Calculated properties

When Sr4SiAs4 (P-43n) is calculated with r²SCAN+rVV10, the shear elastic modulus is 31 GPa and the Young's modulus E is 77 GPa.